Calculated properties

r2SCAN+rVV10 gives an N atom (in C8H26HfN4; bonded to H, 2 C and Hf; donating an H bond to O) of reacted Hf(NMe2)4 (turned into C8H26HfN4 (with H2 from the slab, on O)) on OH-terminated m-ZrO2(001) (7.5 bridging OH nm⁻²) (coverage = 0.93/nm2) (remark: other products may be lower) a bond length N-H of 1.03 Å, a shortest bond length N-C of 1.47 Å, a longest bond length N-C of 1.48 Å, a bond length N-Hf of 2.40 Å, a hydrogen-bond length from H to its acceptor (donated to O) of 1.77 Å and a height above the adsorbate-free surface's top heavy atom of 1.9 Å. r2SCAN+rVV10 predicts that a surface N atom (bonded to 2 H and Al, and to Al of the adsorbate; donating 2 H bonds to N; level with the adsorbate-free surface's top heavy atom) beside the adsorbed product of the step N-AlEt2* + N2H4 → N-AlEt(NHNH2)* + C2H6 (earlier: AlEt3 monomer binds at N-H and loses Et as C2H6) on AlN(10-10) slab with each top Al terminated by a single NH2 and each top N by a single H (coverage = 1.08/nm2) (remark: the product may have lower forms) has a bond length N-H of 1.02 Å, a bond length N-Al of 1.88 Å, a bond length N-Al (to the adsorbate) of 1.94 Å and a shortest hydrogen-bond length from H to its acceptor (donated to N) of 2.17 Å. r2SCAN+rVV10 predicts that an N atom (in C11H24HfN3; bonded to H, 2 C and Hf; donating an H bond to O) of reacted HfCp(NMe2)3 (turned into C11H24HfN3 (with H from the slab, on Hf and O)) on OH-terminated m-HfO2(001) (7.6 bridging OH nm⁻²) (coverage = 0.95/nm2) (remark: other products may be lower) has a bond length N-H of 1.05 Å, a bond length N-C of 1.48 Å, a bond length N-Hf of 2.31 Å, a hydrogen-bond length from H to its acceptor (donated to O) of 1.62 Å and a height above the adsorbate-free surface's top heavy atom of 1.7 Å. r2SCAN+rVV10 gives an N atom (bonded to 2 H and C, and to La of the surface; donating 2 H bonds to O) of intact adsorbed aniline on La2O3(0001) (hexagonal phase, clean surface) (coverage = 0.83/nm2) a bond length N-H of 1.02 Å, a bond length N-C of 1.38 Å, a bond length N-La (to the surface) of 2.97 Å, a shortest hydrogen-bond length from H to its acceptor (donated to O) of 2.15 Å and a height above the adsorbate-free surface's top heavy atom of 2.3 Å. r2SCAN+rVV10 predicts that an N atom (bonded to 2 H and C, and to Al of the surface) of intact adsorbed EtNH2 on clean (110)-oriented NiAl surface (coverage = 1.08/nm2) has a bond length N-H of 1.02 Å, a bond length N-C of 1.48 Å, a bond length N-Al (to the surface) of 2.06 Å and a height above the adsorbate-free surface's top heavy atom of 2.2 Å.